(001) Mn5Fe2 surface in C2/c, 15.6 Å film; MEAM (force field); surface energy: 1.83 J/m^2
Cr2AlC in R-3m, (11-20) surface, 8.4 Å film; PBEsol; surface energy: 2.82 J/m^2